First-principles data

* alpha-alumina in R-3c, substitutional Ge impurity at the Al site next to a substitutional Mg impurity at the Al site, charge +1, spin 1/2, about C1 symmetry, nucleus: O with 4 Al at 1.86 to 1.97 Å, 2.45 Å from the atom with the most spin: DD-PBE0 on HSE06 geometries (remark: HSE06, which gave the structure, may spread the hole too far) a_iso(¹⁷O) -10.4 MHz, uniaxial hyperfine constant b of the oxygen-17 nucleus (A∥ = a + 2b) -12.4 MHz, oxygen-17 quadrupole coupling constant (QCC) 2.55 MHz, spin-up minus spin-down electron count in the atom's Voronoi cell 0.067 electrons
* orthorhombic hafnium oxide in Pca21, substitutional Si impurity at the Hf site next to an O vacancy defect, charge -3, spin 1/2, on the O site with 3 Hf at a mean 2.10 Å, about C1 symmetry, nucleus: O with 1 Si at 1.79 Å and 2 Hf at 2.08 to 2.11 Å, 1.79 Å from the atom with the most spin: r2SCAN on HSE06 geometries (remark: the electron may be partly the host's own; in a test radical the isotropic part was over 25% off the all-electron value) a_iso(¹⁷O) -28.4 MHz, uniaxial hyperfine constant b of the oxygen-17 nucleus (A∥ = a + 2b) -3.63 MHz
* monoclinic ZrO2 in P21/c, C on O's site next to Ta on Zr's site, charge 0, spin 1/2, on the O site with 4 Zr at a mean 2.21 Å, about C1 symmetry, nucleus: O with 3 Zr at 2.05 to 2.18 Å, 2.95 Å from the atom with the most spin: r2SCAN on HSE06 geometries (remark: this charge is never the stable one; in a test radical the isotropic part was over 25% off the all-electron value) a_iso(¹⁷O) -8.09 MHz, uniaxial hyperfine constant b of the oxygen-17 nucleus (A∥ = a + 2b) -3.79 MHz
* HfZrO4 in Pc, Sr on Hf's site next to Ta on Hf's site, polar orthorhombic phase, Hf and Zr in alternate (001) planes, charge -2, spin 1/2, about C1 symmetry, nucleus: O with 2 Zr at 2.09 to 2.12 Å, 1 Ta at 2.14 Å and 1 Sr at 2.33 Å, 2.14 Å from the atom with the most spin: hybrid DFT (HSE06) a_iso(¹⁷O) 1.63 MHz, uniaxial hyperfine constant b of the oxygen-17 nucleus (A∥ = a + 2b) -3.62 MHz, oxygen-17 quadrupole coupling constant (QCC) 2.30 MHz, asymmetry parameter of the electric-field-gradient (EFG) tensor 0.12, spin-up minus spin-down electron count in the atom's Voronoi cell 0.038 electrons, l = 1 component of the spin population in the atom's PAW sphere 0.007 electrons